Relaxed structures from a DFT study of interstitial H near the interface of Al2O3 on As-terminated GaAs(001)

They can include metastable forms and reference structures, such as a clean host or a free molecule. Learned potentials proposed many of the starting structures, and made any amorphous part.

A periodic cell (Al56As56Ga48H5O78, charge +1), relaxed in r2SCAN:
243
Lattice="11.3358 0 0 0 11.3358 0 -0.0883 -0.3394 31.3893" pbc="T T T"
As 9.624 3.48 0.044
As 3.628 3.528 0.266
As 1.116 6.54 0.267
As 7.537 7.32 0.312
As 0.867 0.405 0.371
H 0.05 5.485 0.511
As 10.316 10.029 0.553
As 4.848 10.167 0.731
As 6.556 0.6 0.916
Ga 8.577 5.295 1.388
Ga 11.168 2.523 1.603
Ga 5.376 2.691 1.748
Ga 2.699 5.277 1.678
Ga 0.03 8.078 1.804
Ga 5.893 8.198 1.868
Ga 2.748 11.028 1.879
Ga 8.564 10.95 2.07
As 7.074 3.987 2.996
As 4.234 6.747 3.025
As 1.31 3.861 3.147
As 9.834 6.691 3.122
As 1.434 9.491 3.247
As 4.117 1.177 3.279
As 9.939 1.169 3.272
As 7.132 9.554 3.455
Ga 8.426 2.584 4.544
Ga 11.267 5.304 4.549
Ga 5.657 5.359 4.473
Ga 2.865 8.063 4.588
Ga 11.316 10.973 4.612
Ga 2.705 2.555 4.666
Ga 8.54 8.057 4.709
Ga 5.59 11.058 4.661
As 7.06 1.157 6.002
As 9.847 3.941 6.024
As 4.211 3.994 5.968
As 1.385 6.696 5.994
As 7.018 6.706 6.048
As 4.187 9.555 6.016
As 1.34 1.074 6.055
As 9.919 9.563 6.057
Ga 11.232 2.473 7.434
Ga 5.664 2.635 7.37
Ga 2.824 5.36 7.443
Ga 0.001 8.13 7.427
Ga 5.637 8.183 7.45
Ga 2.703 10.93 7.42
Ga 8.458 11.006 7.427
Ga 8.45 5.324 7.465
H 5.257 0.1 7.864
As 4.352 0.965 8.716
As 1.369 3.904 8.82
As 9.905 6.734 8.846
As 9.856 1.071 8.881
As 7.049 3.924 8.899
As 4.217 6.777 8.875
As 1.367 9.527 8.892
As 7.086 9.562 8.889
Ga 8.454 2.489 10.307
Ga 11.286 5.32 10.286
Ga 5.652 5.383 10.274
Ga 8.505 8.133 10.288
Ga 2.802 8.153 10.323
Ga 11.259 10.942 10.263
Ga 5.717 10.97 10.38
Ga 2.578 2.713 10.535
As 1.37 0.984 11.688
As 9.837 3.943 11.707
As 4.267 3.97 11.719
As 1.381 6.703 11.713
As 7.087 6.739 11.73
As 4.225 9.591 11.711
As 9.866 9.553 11.737
As 7.103 1.079 11.775
Ga 11.234 2.453 13.027
Ga 5.695 2.554 13.134
Ga 11.259 8.082 13.118
Ga 5.691 8.211 13.092
Ga 2.792 5.332 13.191
Ga 8.446 5.332 13.246
Ga 2.847 10.993 13.174
Ga 8.498 10.966 13.231
As 1.356 3.766 14.433
As 4.254 1.192 14.493
As 4.299 6.814 14.512
As 1.378 9.484 14.466
As 9.957 1.078 14.551
As 7.035 9.539 14.624
As 7.037 3.897 14.687
As 9.901 6.73 14.667
Ga 11.222 5.038 15.906
Ga 2.835 8.181 15.933
Ga 0.117 10.964 15.918
Ga 5.664 11.137 15.911
Ga 2.79 2.495 16
Ga 5.492 5.311 16.042
Ga 8.533 2.431 16.083
Ga 8.537 8.222 16.138
As 1.913 6.069 17.003
As 9.576 10.147 17.149
As 3.711 10.201 17.159
As 1.855 0.61 17.395
As 3.692 4.346 17.441
As 7.035 1.037 17.535
As 10.132 3.584 17.494
As 7.053 6.685 17.509
H 5.938 2.126 17.688
H 1.427 6.313 18.415
Al 8.706 5.203 18.593
Al 10.036 9.842 19.424
Al 4.248 10.258 19.516
O 9.745 6.107 19.688
Al 6.398 7.39 19.732
O 10.901 8.328 19.953
O 5.07 8.726 20.02
O 5.32 0.286 20.096
O 8.192 4.33 20.146
O 8.403 10.13 20.119
O 2.237 7.486 20.228
O 2.576 10.308 20.173
Al 7.267 0.119 20.321
O 2.729 1.979 20.262
Al 1.48 0.565 20.424
O 5.48 3.245 20.419
O 5.131 6.251 20.449
Al 1.192 9.068 20.394
O 0.065 10.651 20.41
O 8.254 1.597 20.563
Al 4.445 1.792 20.579
O 0.261 1.958 20.607
O 0.359 4.625 20.616
Al 3.943 7.545 20.709
Al 7.246 3.066 20.816
O 2.847 4.678 20.804
Al 1.551 5.906 20.787
O 7.753 7.738 20.793
Al 1.537 3.262 20.939
Al 9.893 4.753 20.926
Al 9.601 7.416 20.917
Al 4.596 4.694 21.137
Al 9.986 1.657 21.288
Al 7.876 9.225 21.872
O 9.696 3.266 22.068
O 9.613 8.899 22.147
O 7.21 10.911 22.13
O 9.744 6.053 22.17
O 1.068 9.05 22.17
O 1.777 0.612 22.287
O 4.4 1.698 22.348
O 3.767 7.71 22.443
Al 10.94 10.12 22.394
O 10.146 0.399 22.498
O 1.327 6.364 22.506
O 7.012 2.905 22.593
O 1.487 3.438 22.883
O 4.853 4.53 22.852
O 4.159 10.241 22.929
Al 3.411 0.384 23.025
Al 2.074 7.907 23.023
O 6.685 8.513 23.165
Al 4.943 8.803 23.267
Al 5.45 2.605 23.448
Al 8.572 3.059 23.421
Al 1.35 1.795 23.573
Al 1.315 5.053 23.698
Al 7.516 0.221 23.762
Al 9.539 5.934 23.895
O 8.64 1.546 24.236
O 11.216 10.334 24.194
O 6.013 0.937 24.366
O 8.496 4.509 24.368
Al 10.052 0.408 24.539
O 2.745 1.125 24.5
O 8.755 7.39 24.456
O -0.032 1.804 24.609
Al 4.606 5.058 24.587
O 11.104 5.364 24.642
O 2.763 5.606 24.584
O 8.663 10.409 24.563
O 2.066 8.484 24.677
Al 6.742 7.66 24.82
O 4.949 3.319 24.949
O 4.93 8.235 24.938
O 6.288 5.929 25.022
Al 9.12 8.883 25.344
Al 0.785 9.52 25.407
Al 7.504 4.89 25.838
Al 3.493 8.997 25.811
O 4.252 10.592 25.946
Al 5.613 0.364 25.999
Al 2.858 0.544 26.189
O 7.571 8.515 26.265
O 10.731 8.745 26.292
Al -0.015 1.988 26.389
Al 2.734 6.031 26.374
O 1.913 10.348 26.41
O 10.307 0.516 26.504
O 4.151 5.04 26.487
Al 10.826 5.12 26.471
O 8.997 5.623 26.608
Al 4.731 3.385 26.724
O 4.462 1.514 26.838
O 1.71 1.874 26.82
O 6.994 0.056 26.926
O 10.619 3.469 26.966
O 6.559 3.83 26.961
O 1.137 5.613 26.96
O 3.171 7.678 26.969
Al 7.707 8.398 27.99
Al 11.115 8.681 28.109
Al 10.33 0.317 28.274
O 3.762 3.152 28.423
Al 8.839 5.657 28.387
O 7.422 6.732 28.493
Al 6.945 0.138 28.642
Al 1.727 2.362 28.565
O 9.404 8.599 28.619
Al 4.447 1.397 28.743
O 11.204 1.773 28.73
Al 6.819 3.569 28.732
O 10.553 5.515 28.678
O 1.043 7.62 28.684
O 0.191 10.339 28.667
Al 2.963 7.707 28.762
O 8.49 4.019 28.874
Al 1.048 5.738 28.895
O 5.144 -0.239 28.99
O 6.241 1.928 28.991
O 8.802 0.013 29.115
O 2.663 0.89 29.068
Al 10.544 3.54 29.058
O 1.068 3.897 29.146
O 2.912 5.897 29.078
O 7.103 9.531 29.228
O 4.845 7.787 29.294
O 5.668 4.855 29.401
O 2.948 9.429 29.374
Al 1.753 10.743 29.544
Al 3.908 4.49 29.627
Al 6.107 6.566 29.74
Al 4.766 9.545 29.73
Al 8.798 9.726 29.953
H 6.843 0.433 30.851

A periodic cell (Al56As56Ga48H5O78, charge +1), relaxed in r2SCAN:
243
Lattice="11.3358 0 0 0 11.3358 0 -0.0883 -0.3394 31.3893" pbc="T T T"
As 9.63 3.467 0.038
As 3.631 3.525 0.263
As 1.124 6.531 0.26
As 7.542 7.307 0.303
As 0.875 0.403 0.367
H 0.055 5.478 0.503
As 10.326 10.024 0.544
As 4.861 10.151 0.723
As 6.568 0.585 0.907
Ga 8.582 5.281 1.376
Ga 11.169 2.519 1.607
Ga 5.38 2.672 1.731
Ga 2.704 5.273 1.68
Ga 0.039 8.07 1.793
Ga 5.899 8.177 1.862
Ga 2.766 11.021 1.862
Ga 8.581 10.943 2.066
As 7.078 3.961 2.976
As 4.238 6.739 3.037
As 1.32 3.851 3.146
As 9.845 6.678 3.106
As 1.454 9.485 3.225
As 4.126 1.167 3.273
As 9.944 1.164 3.283
As 7.144 9.541 3.438
Ga 5.649 5.305 4.455
Ga 11.274 5.297 4.543
Ga 8.417 2.58 4.553
Ga 2.867 8.071 4.597
Ga 0.03 10.977 4.596
Ga 5.606 11.04 4.641
Ga 2.715 2.545 4.67
Ga 8.552 8.044 4.687
As 7.046 1.131 6.008
As 9.858 3.925 6.017
As 4.228 3.954 5.987
As 7.038 6.647 5.996
As 1.398 6.685 5.988
As 9.969 9.544 6.011
As 4.209 9.569 6.022
As 1.378 1.058 6.072
Ga 8.553 11.047 7.337
Ga 11.267 2.485 7.435
Ga 5.642 2.553 7.422
Ga 2.808 5.322 7.443
Ga 0.026 8.126 7.424
Ga 5.598 8.073 7.352
Ga 8.461 5.302 7.46
Ga 2.789 10.961 7.471
As 7.276 9.36 8.618
As 4.186 1.145 8.831
As 1.365 3.903 8.845
As 9.924 6.718 8.835
As 9.871 1.077 8.879
As 7.032 3.923 8.884
As 4.208 6.758 8.871
As 1.375 9.552 8.876
H 6.364 10.225 9.495
Ga 2.763 2.53 10.296
Ga 8.452 2.517 10.28
Ga 11.299 5.308 10.277
Ga 5.631 5.36 10.289
Ga 8.552 8.084 10.313
Ga 2.78 8.159 10.294
Ga 11.285 10.964 10.281
Ga 5.357 0.016 10.604
As 1.369 1.047 11.669
As 4.209 3.963 11.692
As 9.827 3.958 11.704
As 1.371 6.718 11.706
As 7.065 6.748 11.72
As 4.178 9.593 11.733
As 9.856 9.576 11.726
As 7.109 1.141 11.806
Ga 11.234 2.462 13.009
Ga 5.66 2.63 13.142
Ga 11.246 8.095 13.11
Ga 5.691 8.232 13.097
Ga 2.786 5.331 13.163
Ga 8.435 5.346 13.239
Ga 2.776 11.029 13.178
Ga 8.483 10.968 13.24
As 1.343 3.783 14.423
As 9.939 1.104 14.537
As 4.238 1.21 14.48
As 4.277 6.831 14.494
As 1.346 9.498 14.475
As 7.022 9.554 14.634
As 7.027 3.929 14.698
As 9.89 6.743 14.66
Ga 11.213 5.048 15.896
Ga 2.821 8.197 15.924
Ga 0.089 10.991 15.917
Ga 5.643 11.162 15.907
Ga 2.776 2.515 15.99
Ga 5.474 5.343 16.038
Ga 8.518 2.443 16.079
Ga 8.533 8.231 16.139
As 1.899 6.087 16.994
As 3.693 10.218 17.152
As 9.555 10.164 17.151
As 1.838 0.629 17.39
As 3.679 4.367 17.433
As 7.02 1.053 17.532
As 10.124 3.593 17.486
As 7.048 6.696 17.506
H 5.925 2.145 17.687
H 1.413 6.334 18.405
Al 8.699 5.208 18.588
Al 10.03 9.846 19.421
Al 4.242 10.262 19.507
O 9.74 6.111 19.682
Al 6.394 7.397 19.729
O 10.897 8.331 19.946
O 5.064 8.73 20.012
O 5.315 0.288 20.092
O 8.188 4.334 20.142
O 8.397 10.132 20.117
O 2.233 7.489 20.224
O 2.57 10.311 20.166
Al 7.262 0.122 20.319
O 2.726 1.982 20.256
Al 1.476 0.568 20.417
O 5.477 3.248 20.414
O 5.129 6.256 20.445
Al 1.188 9.071 20.388
O 0.06 10.654 20.407
O 8.251 1.599 20.558
Al 4.442 1.795 20.574
O 0.257 1.961 20.601
O 0.357 4.628 20.611
Al 3.939 7.548 20.702
Al 7.243 3.069 20.811
O 2.845 4.681 20.8
Al 1.549 5.908 20.783
O 7.75 7.741 20.79
Al 1.535 3.265 20.934
Al 9.89 4.756 20.92
Al 9.598 7.419 20.912
Al 4.595 4.697 21.132
Al 9.983 1.659 21.283
Al 7.874 9.229 21.868
O 9.693 3.269 22.062
O 9.611 8.902 22.143
O 7.207 10.914 22.127
O 9.743 6.055 22.165
O 1.066 9.051 22.164
O 1.774 0.614 22.28
O 4.397 1.699 22.343
O 3.765 7.712 22.437
Al 10.938 10.123 22.388
O 10.143 0.402 22.494
O 1.326 6.366 22.501
O 7.01 2.906 22.588
O 4.852 4.533 22.848
O 1.485 3.439 22.877
O 4.156 10.241 22.927
Al 3.408 0.384 23.018
Al 2.072 7.909 23.017
O 6.684 8.515 23.161
Al 4.941 8.803 23.262
Al 5.449 2.605 23.443
Al 8.57 3.061 23.416
Al 1.349 1.796 23.567
Al 1.315 5.054 23.693
Al 7.515 0.223 23.758
Al 9.539 5.934 23.889
O 8.639 1.548 24.233
O 11.215 10.337 24.188
O 6.012 0.938 24.361
O 8.496 4.51 24.363
Al 10.051 0.41 24.533
O 2.744 1.125 24.494
O 8.755 7.39 24.451
O -0.033 1.806 24.604
Al 4.605 5.059 24.583
O 11.103 5.364 24.637
O 2.762 5.605 24.58
O 8.662 10.411 24.559
O 2.065 8.485 24.671
Al 6.742 7.66 24.815
O 4.948 3.32 24.943
O 4.929 8.234 24.933
O 6.289 5.929 25.019
Al 9.119 8.884 25.338
Al 0.784 9.521 25.401
Al 7.505 4.89 25.833
Al 3.492 8.996 25.805
O 4.252 10.591 25.942
Al 5.614 0.362 25.994
Al 2.858 0.543 26.182
O 7.571 8.515 26.26
O 10.731 8.745 26.286
Al -0.014 1.987 26.384
Al 2.734 6.03 26.369
O 1.912 10.347 26.405
O 10.309 0.516 26.498
O 4.151 5.039 26.483
Al 10.826 5.117 26.465
O 8.999 5.62 26.604
Al 4.732 3.384 26.718
O 4.463 1.513 26.833
O 1.712 1.873 26.814
O 6.995 0.054 26.921
O 10.621 3.468 26.963
O 6.56 3.829 26.955
O 1.137 5.612 26.955
O 3.17 7.677 26.964
Al 7.71 8.394 27.985
Al 11.118 8.678 28.103
Al 10.333 0.315 28.268
O 3.761 3.148 28.418
Al 8.841 5.653 28.384
O 7.424 6.728 28.487
Al 6.947 0.135 28.636
Al 1.731 2.36 28.559
O 9.407 8.596 28.614
Al 4.449 1.393 28.737
O 11.208 1.77 28.725
Al 6.821 3.565 28.726
O 10.554 5.511 28.677
O 1.044 7.617 28.68
O 0.193 10.336 28.661
Al 2.964 7.704 28.756
O 8.491 4.015 28.872
Al 1.05 5.736 28.89
O 5.146 -0.243 28.985
O 6.242 1.925 28.986
O 8.806 0.011 29.108
O 2.666 0.887 29.061
Al 10.549 3.536 29.054
O 1.071 3.894 29.141
O 2.914 5.895 29.072
O 7.107 9.528 29.222
O 4.848 7.783 29.285
O 5.668 4.851 29.393
O 2.951 9.425 29.369
Al 1.756 10.74 29.537
Al 3.908 4.487 29.622
Al 6.109 6.561 29.732
Al 4.769 9.541 29.722
Al 8.802 9.725 29.946
H 6.858 0.414 30.843

A periodic cell (Al56As56Ga48H5O78, net moment 1 μB), relaxed in r2SCAN:
243
Lattice="11.3358 0 0 0 11.3358 0 -0.0883 -0.3394 31.3893" pbc="T T T"
As 9.647 3.438 0.04
As 3.65 3.521 0.26
As 1.094 6.52 0.257
As 7.511 7.226 0.312
As 1.084 0.499 0.398
H 0.035 5.461 0.51
As 10.255 10.04 0.498
As 4.899 10.141 0.713
As 6.582 0.591 0.903
Ga 8.568 5.234 1.381
Ga 11.246 2.465 1.545
Ga 5.407 2.675 1.732
Ga 2.697 5.264 1.662
Ga 11.293 8.117 1.72
Ga 5.906 8.163 1.854
Ga 2.845 11.055 1.858
Ga 8.568 10.896 2.022
As 7.09 3.951 3.016
As 4.238 6.718 3.019
As 1.323 3.838 3.138
As 9.846 6.669 3.097
As 9.935 1.147 3.226
As 1.452 9.488 3.171
As 4.185 1.168 3.295
As 7.14 9.525 3.445
Ga 5.661 5.329 4.473
Ga 11.275 5.287 4.528
Ga 2.835 8.038 4.537
Ga 11.32 10.951 4.536
Ga 2.748 2.545 4.644
Ga 8.449 2.546 4.551
Ga 8.557 8.031 4.687
Ga 5.635 11.045 4.651
As 1.332 1.073 6.012
As 7.09 1.103 6.029
As 9.87 3.918 6.024
As 4.234 3.96 5.991
As 1.397 6.67 5.988
As 7.037 6.682 6.041
As 4.239 9.498 5.97
As 9.95 9.542 6.03
Ga 2.511 10.668 7.166
Ga 5.713 2.594 7.372
Ga 2.818 5.322 7.449
Ga -0.012 8.084 7.414
Ga 8.508 10.979 7.423
Ga 11.264 2.479 7.457
Ga 8.473 5.308 7.462
Ga 5.652 8.135 7.455
H 3.563 0.348 8.296
As 9.881 1.061 8.886
As 1.389 3.89 8.858
As 7.074 3.92 8.908
As 4.23 6.743 8.878
As 9.896 6.729 8.863
As 1.349 9.485 8.91
As 7.081 9.573 8.854
As 4.474 1.319 9.08
Ga 8.485 2.49 10.316
Ga -0.028 5.314 10.28
Ga 5.664 5.363 10.304
Ga 2.841 8.139 10.324
Ga 8.498 8.155 10.285
Ga 11.292 10.969 10.292
Ga 2.786 2.572 10.378
Ga 5.769 10.992 10.367
As 1.404 1.03 11.68
As 4.253 3.985 11.744
As 9.858 3.951 11.717
As 1.395 6.71 11.715
As 7.1 6.749 11.734
As 4.249 9.616 11.692
As 9.88 9.561 11.736
As 7.14 1.085 11.799
Ga 11.264 2.452 13.019
Ga 5.704 2.577 13.128
Ga 11.273 8.088 13.117
Ga 5.698 8.225 13.086
Ga 2.811 5.343 13.194
Ga 8.461 5.338 13.247
Ga 2.847 11.011 13.152
Ga 8.528 10.977 13.247
As 1.367 3.778 14.437
As 4.269 1.196 14.487
As 4.305 6.836 14.517
As 1.392 9.497 14.462
As 9.978 1.099 14.561
As 7.047 9.547 14.626
As 7.051 3.905 14.693
As 9.915 6.737 14.672
Ga 11.234 5.042 15.911
Ga 2.842 8.195 15.936
Ga 0.131 10.978 15.917
Ga 5.672 11.145 15.913
Ga 2.805 2.504 15.993
Ga 5.5 5.325 16.037
Ga 8.544 2.439 16.091
Ga 8.545 8.23 16.139
As 1.925 6.078 17.006
As 3.715 10.213 17.166
As 9.591 10.152 17.151
As 1.865 0.624 17.397
As 3.706 4.354 17.438
As 7.043 1.041 17.543
As 10.136 3.599 17.507
As 7.055 6.696 17.515
H 5.947 2.132 17.698
H 1.444 6.316 18.42
Al 8.702 5.211 18.6
Al 10.029 9.847 19.428
Al 4.237 10.266 19.523
O 9.738 6.114 19.7
Al 6.387 7.398 19.736
O 10.892 8.333 19.962
O 5.059 8.734 20.027
O 5.309 0.296 20.101
O 8.394 10.135 20.119
O 8.183 4.338 20.154
O 2.225 7.491 20.239
O 2.565 10.313 20.182
Al 7.26 0.127 20.317
O 2.716 1.986 20.273
Al 1.468 0.571 20.437
O 5.47 3.252 20.424
Al 1.181 9.075 20.404
O 0.057 10.657 20.416
O 5.118 6.26 20.452
O 8.245 1.605 20.57
Al 4.433 1.8 20.585
O 0.248 1.964 20.616
O 0.349 4.63 20.631
Al 3.931 7.555 20.717
Al 7.237 3.073 20.823
O 2.835 4.682 20.814
Al 1.54 5.91 20.801
O 7.741 7.744 20.799
Al 9.883 4.759 20.938
Al 9.591 7.422 20.928
Al 1.525 3.266 20.958
Al 4.586 4.702 21.14
Al 9.976 1.661 21.299
Al 7.863 9.232 21.877
O 9.685 3.271 22.077
O 7.201 10.919 22.129
O 9.734 6.059 22.182
O 9.6 8.906 22.151
O 1.055 9.054 22.179
O 1.76 0.622 22.3
O 4.384 1.71 22.352
O 3.751 7.72 22.45
Al 10.926 10.124 22.408
O 10.134 0.402 22.504
O 1.315 6.367 22.518
O 7.002 2.913 22.599
O 1.469 3.442 22.902
O 4.845 4.546 22.853
O 4.15 10.255 22.92
Al 3.397 0.395 23.035
Al 2.059 7.911 23.037
O 6.667 8.522 23.164
Al 4.926 8.816 23.272
Al 8.561 3.064 23.431
Al 5.44 2.611 23.452
Al 1.331 1.798 23.598
Al 1.301 5.06 23.719
Al 7.504 0.225 23.764
Al 9.532 5.941 23.91
O 8.626 1.548 24.243
O 11.196 10.331 24.206
O 5.998 0.944 24.358
O 8.485 4.517 24.37
O 2.735 1.128 24.51
O 8.747 7.401 24.455
Al 10.035 0.407 24.563
O -0.053 1.798 24.631
Al 4.594 5.07 24.59
O 2.753 5.617 24.593
O 8.646 10.41 24.566
O 11.093 5.375 24.658
O 2.048 8.493 24.686
Al 6.726 7.67 24.819
O 4.93 3.33 24.945
O 4.913 8.248 24.941
O 6.278 5.939 25.017
Al 9.107 8.888 25.357
Al 0.766 9.523 25.427
Al 7.495 4.903 25.839
Al 3.473 9.01 25.823
O 4.238 10.602 25.95
Al 5.597 0.374 25.993
Al 2.842 0.558 26.209
O 7.548 8.519 26.258
O 10.715 8.75 26.311
Al -0.045 1.981 26.424
Al 2.728 6.037 26.392
O 1.901 10.357 26.414
O 10.284 0.498 26.517
O 4.153 5.053 26.487
Al 10.814 5.131 26.5
O 8.981 5.638 26.608
Al 4.723 3.396 26.723
O 4.458 1.53 26.828
O 1.694 1.901 26.801
O 6.984 0.065 26.908
O 6.555 3.829 26.945
O 10.587 3.475 26.964
O 1.133 5.613 26.968
O 3.159 7.688 26.976
Al 7.677 8.384 27.982
Al 11.091 8.685 28.145
Al 10.308 0.291 28.298
O 3.738 3.159 28.413
Al 8.825 5.665 28.391
O 7.395 6.72 28.486
Al 6.932 0.144 28.625
Al 1.731 2.372 28.55
O 9.364 8.597 28.613
Al 4.441 1.404 28.733
O 11.187 1.766 28.695
Al 6.815 3.571 28.719
O 10.543 5.523 28.654
O 1.032 7.624 28.696
O 0.192 10.339 28.694
Al 2.956 7.714 28.774
O 8.483 4.024 28.872
Al 1.038 5.741 28.917
O 5.138 -0.225 28.982
O 2.669 0.884 28.987
O 6.234 1.935 28.974
O 8.762 -0.021 29.109
Al 10.527 3.531 29.057
O 1.049 3.892 29.14
O 2.902 5.896 29.071
O 7.029 9.505 29.201
O 4.833 7.768 29.289
O 5.652 4.84 29.365
O 2.965 9.435 29.373
Al 3.899 4.491 29.626
Al 1.776 10.759 29.56
Al 6.084 6.542 29.742
Al 4.807 9.537 29.706
Al 8.713 9.687 29.988
H 6.88 0.438 30.842

A periodic cell (Al56As56Ga48H5O78, net moment 1 μB), relaxed in r2SCAN:
243
Lattice="11.3358 0 0 0 11.3358 0 -0.0883 -0.3394 31.3893" pbc="T T T"
As 9.626 3.478 0.045
As 3.632 3.524 0.261
As 1.115 6.536 0.265
As 7.541 7.321 0.306
As 0.871 0.406 0.373
H 0.047 5.482 0.504
As 10.321 10.028 0.55
As 4.85 10.162 0.734
As 6.56 0.596 0.918
Ga 8.576 5.293 1.396
Ga 11.167 2.525 1.616
Ga 2.699 5.27 1.683
Ga 5.376 2.686 1.757
Ga 0.032 8.075 1.81
Ga 5.895 8.19 1.872
Ga 2.749 11.027 1.888
Ga 8.57 10.945 2.077
As 7.072 3.987 2.999
As 4.234 6.74 3.027
As 9.836 6.688 3.124
As 1.312 3.858 3.155
As 1.433 9.489 3.25
As 4.12 1.173 3.286
As 9.941 1.168 3.278
As 7.136 9.548 3.454
Ga 5.649 5.349 4.489
Ga 8.422 2.582 4.556
Ga 11.266 5.303 4.564
Ga 2.866 8.061 4.598
Ga -0.013 10.975 4.63
Ga 2.708 2.55 4.685
Ga 8.541 8.053 4.72
Ga 5.596 11.049 4.676
As 7.064 1.149 6.006
As 9.844 3.937 6.03
As 4.209 3.988 5.988
As 1.385 6.696 6
As 4.19 9.546 6.019
As 1.343 1.073 6.075
As 7.018 6.698 6.053
As 9.923 9.559 6.063
Ga 5.658 2.607 7.39
Ga 0.001 8.127 7.444
Ga 2.726 10.934 7.439
Ga 8.461 11.007 7.437
Ga 11.248 2.496 7.458
Ga 2.794 5.338 7.466
Ga 8.449 5.319 7.481
Ga 5.631 8.172 7.458
H 5.356 -0.025 7.79
As 4.402 0.916 8.692
As 9.867 1.067 8.889
As 1.377 3.888 8.861
As 7.04 3.921 8.907
As 9.901 6.732 8.861
As 4.214 6.759 8.882
As 1.366 9.532 8.9
As 7.076 9.564 8.88
Ga 2.813 2.478 10.283
Ga 8.451 2.483 10.309
Ga 11.294 5.304 10.283
Ga 5.635 5.359 10.309
Ga 2.803 8.149 10.324
Ga 8.494 8.137 10.283
Ga 11.278 10.952 10.299
Ga 5.708 10.973 10.371
As 1.389 1.026 11.673
As 4.224 3.937 11.701
As 9.835 3.939 11.711
As 1.377 6.699 11.715
As 7.083 6.739 11.734
As 4.221 9.592 11.718
As 9.859 9.55 11.74
As 7.093 1.078 11.783
Ga 11.247 2.442 13.01
Ga 5.676 2.574 13.118
Ga 11.256 8.079 13.116
Ga 5.679 8.205 13.095
Ga 2.796 5.306 13.166
Ga 8.441 5.324 13.244
Ga 2.818 11.004 13.153
Ga 8.494 10.971 13.23
As 1.35 3.763 14.434
As 4.25 1.187 14.489
As 4.282 6.804 14.511
As 1.372 9.486 14.469
As 9.952 1.088 14.551
As 7.028 9.538 14.625
As 7.03 3.889 14.693
As 9.899 6.723 14.669
Ga 11.221 5.03 15.908
Ga 2.826 8.175 15.929
Ga 0.107 10.971 15.912
Ga 5.652 11.132 15.911
Ga 2.788 2.492 15.993
Ga 5.48 5.306 16.035
Ga 8.529 2.428 16.088
Ga 8.531 8.219 16.127
As 1.91 6.06 17.016
As 9.572 10.141 17.148
As 3.696 10.198 17.162
As 1.844 0.611 17.402
As 3.69 4.337 17.445
As 10.122 3.586 17.506
As 7.045 6.686 17.508
As 7.036 1.018 17.55
H 5.938 2.104 17.726
H 1.419 6.285 18.433
Al 8.699 5.211 18.591
Al 10.04 9.842 19.416
Al 4.244 10.262 19.508
O 9.74 6.115 19.689
Al 6.4 7.395 19.727
O 10.905 8.33 19.961
O 5.073 8.734 20.024
O 5.309 0.291 20.097
O 8.411 10.135 20.123
O 8.185 4.343 20.155
O 2.24 7.497 20.233
O 2.577 10.313 20.182
Al 7.27 0.13 20.283
O 2.727 1.99 20.264
Al 1.478 0.573 20.408
O 5.478 3.249 20.421
Al 1.195 9.076 20.396
O 0.063 10.655 20.414
O 5.132 6.258 20.453
O 8.256 1.606 20.561
Al 4.442 1.796 20.575
O 0.259 1.965 20.605
O 0.356 4.633 20.62
Al 3.946 7.553 20.709
Al 7.244 3.072 20.815
O 2.844 4.686 20.806
Al 1.548 5.915 20.779
O 7.751 7.746 20.794
Al 1.535 3.27 20.938
Al 9.889 4.76 20.923
Al 9.599 7.423 20.919
Al 4.594 4.699 21.133
Al 9.985 1.664 21.284
Al 7.877 9.242 21.86
O 9.696 3.273 22.068
O 7.206 10.924 22.117
O 9.743 6.059 22.172
O 9.611 8.907 22.151
O 1.069 9.057 22.172
O 1.772 0.62 22.282
O 4.397 1.702 22.346
O 3.769 7.716 22.444
Al 10.939 10.129 22.387
O 10.145 0.408 22.498
O 1.327 6.37 22.503
O 7.01 2.91 22.593
O 1.483 3.445 22.885
O 4.85 4.535 22.85
O 4.149 10.246 22.948
Al 3.404 0.391 23.02
Al 2.075 7.912 23.02
O 6.686 8.526 23.165
Al 4.944 8.811 23.266
Al 5.448 2.609 23.445
Al 8.57 3.066 23.419
Al 1.346 1.801 23.57
Al 7.514 0.228 23.749
Al 1.313 5.061 23.696
Al 9.539 5.939 23.896
O 8.637 1.552 24.234
O 11.212 10.339 24.191
O 6.013 0.942 24.365
O 8.495 4.515 24.368
Al 10.049 0.415 24.535
O 2.743 1.132 24.497
O 8.753 7.395 24.456
O -0.035 1.809 24.61
Al 4.604 5.063 24.585
O 11.104 5.373 24.645
O 2.761 5.611 24.583
O 8.659 10.418 24.559
O 2.064 8.486 24.676
Al 6.744 7.668 24.816
O 4.949 3.325 24.947
O 4.931 8.24 24.937
O 6.289 5.936 25.019
Al 9.119 8.892 25.338
Al 0.783 9.524 25.402
Al 7.503 4.896 25.837
Al 3.492 9.004 25.808
Al 5.615 0.369 25.999
O 4.254 10.597 25.951
Al 2.858 0.551 26.187
O 7.571 8.524 26.261
O 10.73 8.751 26.289
Al -0.018 1.992 26.391
Al 2.734 6.036 26.374
O 1.912 10.354 26.401
O 10.304 0.52 26.503
O 4.152 5.046 26.484
Al 10.826 5.126 26.478
O 8.995 5.629 26.607
Al 4.731 3.391 26.723
O 4.463 1.52 26.837
O 1.709 1.88 26.816
O 6.994 0.063 26.93
O 10.616 3.474 26.962
O 6.558 3.836 26.959
O 1.139 5.617 26.961
O 3.171 7.684 26.966
Al 7.707 8.405 27.987
Al 11.115 8.686 28.108
Al 10.33 0.319 28.274
O 3.76 3.159 28.419
Al 8.837 5.665 28.387
O 7.419 6.738 28.486
Al 6.944 0.141 28.646
Al 1.728 2.367 28.563
O 9.404 8.604 28.616
Al 4.446 1.403 28.746
O 11.204 1.777 28.723
Al 6.818 3.576 28.733
O 10.553 5.521 28.668
O 1.044 7.625 28.681
O 0.194 10.343 28.661
Al 2.965 7.712 28.76
O 8.488 4.027 28.873
Al 1.049 5.745 28.902
O 5.142 -0.234 28.992
O 6.24 1.935 28.989
O 8.803 0.015 29.114
O 2.662 0.893 29.061
Al 10.543 3.542 29.067
O 1.066 3.901 29.143
O 2.914 5.902 29.075
O 7.104 9.537 29.223
O 4.845 7.793 29.289
O 5.666 4.862 29.395
O 2.947 9.434 29.37
Al 1.752 10.748 29.55
Al 3.907 4.494 29.631
Al 6.107 6.573 29.739
Al 4.763 9.551 29.735
Al 8.797 9.727 29.959
H 6.849 0.426 30.851
